| Formula | Space group | Case | Method | Remark | Result | expt. |
|---|---|---|---|---|---|---|
| ordered Cd0.25Zn0.75Se0.25Te0.75 | Amm2, #38 | (010) in-plane biaxial strain of +0.5% | DFT (PBEsol) | doubtful | average ε∞ 8.841; static refractive index n(0) averaged over directions 2.973 | - |
| AlGaHgSeTe3 | P1, #1 | - | DFT (PBEsol) | doubtful | average ε∞ 10.18; static refractive index n(0) averaged over directions 3.191 | - |
| Cd4Zn3S6Se | R3m | - | DFT (PBEsol) | doubtful | average ε∞ 6.619; static refractive index n(0) averaged over directions 2.573 | - |
| ZnCd2SSe2 | Imm2, #44 | - | DFT (r2SCAN) | doubtful | average ε∞ 6.216; static refractive index n(0) averaged over directions 2.493 | - |
| CdPb6Te7 | I4/mmm, #139 | - | DFT (PBEsol) | doubtful | average ε∞ 30.25; static refractive index n(0) averaged over directions 5.500 | - |
| PbNbNO2 | I4cm | - | DFT (PBEsol) | - | average ε∞ 8.663; static refractive index n(0) averaged over directions 2.943 | - |
| cubic BAs | F-43m | - | r²SCAN+D3(BJ)-ATM | - | average ε∞ 9.284; static refractive index n(0) averaged over directions 3.047; linear birefringence (e-ray index minus o-ray index) 0.000 | refractive index 3.04 (zincblende, at 908 nm) |
| RbCdPO4 | I-4 | - | DFT (PBEsol) | - | average ε∞ 2.553; static refractive index n(0) averaged over directions 1.598; linear birefringence (e-ray index minus o-ray index) -0.011 | - |
| La2Pd2O5 | P42/m | - | DFT (PBEsol) | - | average ε∞ 7.490; static refractive index n(0) averaged over directions 2.737 | - |
| ordered In0.6Al0.4P | I-4m2, #119 | under biaxial strain of +2% in the (001) plane, other dimensions fixed | DFT (PBEsol) | doubtful | average ε∞ 10.20; static refractive index n(0) averaged over directions 3.194 | - |
| K4H2O2BrCl | Pm, #6 | - | r²SCAN+D3(BJ)-ATM | - | average ε∞ 2.336; static refractive index n(0) averaged over directions 1.528 | - |
| MgCN2 | R-3m, #166 | - | DFT (r2SCAN) | - | average ε∞ 3.208; static refractive index n(0) averaged over directions 1.791; linear birefringence (e-ray index minus o-ray index) 0.505 | - |
| AlScCs2Te4 | C2, #5 | - | r²SCAN+D3(BJ) | - | average ε∞ 4.514; static refractive index n(0) averaged over directions 2.125 | - |
| PdSrO3 | C2/m, #12 | under biaxial strain of +2% in the (010) plane, other dimensions fixed | SOGGA11 | - | average ε∞ 5.253; static refractive index n(0) averaged over directions 2.292 | - |
| ZnSrC2N4 | Cmcm, #63 | - | DFT (r2SCAN) | - | average ε∞ 3.375; static refractive index n(0) averaged over directions 1.837 | - |
| InLiNa2Cl6 | R3, #146 | - | r²SCAN+D3(BJ)-ATM | - | average ε∞ 2.620; static refractive index n(0) averaged over directions 1.619; linear birefringence (e-ray index minus o-ray index) -0.062 | - |
| ordered NaBr0.75I0.25 | Pm-3m, #221 | - | SG4 | - | average ε∞ 3.042; static refractive index n(0) averaged over directions 1.744; linear birefringence (e-ray index minus o-ray index) 0.000 | - |
| Ba4N2HI | R-3m, #166 | in the Ba4N2HBr lattice | DFT (PBEsol) | doubtful | average ε∞ 6.922; static refractive index n(0) averaged over directions 2.631 | - |
| GaAuSe2 | P42/m, #84 | - | DFT (PBEsol) | - | average ε∞ 5.843; static refractive index n(0) averaged over directions 2.417; linear birefringence (e-ray index minus o-ray index) 0.197 | - |
| Cd4Zn4S7Se | P3m1 | - | DFT (PBEsol) | doubtful | average ε∞ 6.506; static refractive index n(0) averaged over directions 2.551 | - |
| Si2CN4 | Aea2, #41 | - | EV93 | - | average ε∞ 3.401; static refractive index n(0) averaged over directions 1.844 | - |
| RhLi2O2F | P-3m1, #164 | - | DFT-LDA | - | average ε∞ 5.345; static refractive index n(0) averaged over directions 2.312; linear birefringence (e-ray index minus o-ray index) -0.777 | - |
| SnCuScS3 | Ama2, #40 | - | DFT (PBEsol) | doubtful | average ε∞ 12.83; static refractive index n(0) averaged over directions 3.582 | - |
| Rb6OTe2 | P-3m1 | - | DFT (r2SCAN) | - | average ε∞ 3.707; static refractive index n(0) averaged over directions 1.925 | - |
| Ta2Ca3O8 | R-3m, #166 | - | DFT (r2SCAN) | - | average ε∞ 3.405; static refractive index n(0) averaged over directions 1.845; linear birefringence (e-ray index minus o-ray index) 0.039 | - |
| Ca6SSe5 | C2/m | - | DFT (r2SCAN) | - | average ε∞ 5.002; static refractive index n(0) averaged over directions 2.236 | - |
| beta-TaNO | - | - | r²SCAN+D3(BJ)-ATM | - | average ε∞ 7.896; static refractive index n(0) averaged over directions 2.810 | - |
| Ga2CuLiSeS3 | P1, #1 | - | DFT (PBEsol) | - | average ε∞ 7.145; static refractive index n(0) averaged over directions 2.673 | - |
| Rb4AuBr3 | Cmmm | - | DFT (r2SCAN) | - | average ε∞ 2.670; static refractive index n(0) averaged over directions 1.634 | - |
| OsNaCsO4 | I-4, #82 | (100) in-plane biaxial strain of -1% | DFT (PBEsol) | doubtful | average ε∞ 2.653; static refractive index n(0) averaged over directions 1.629 | - |
| K3In2I5 | C2/m | - | DFT (PBEsol) | - | average ε∞ 4.341; static refractive index n(0) averaged over directions 2.084 | - |
| Lu3Y2GaN6 | P-6m2 | on the lattice of Sc3Y2GaN6 | DFT (PBEsol) | doubtful | average ε∞ 7.692; static refractive index n(0) averaged over directions 2.773 | - |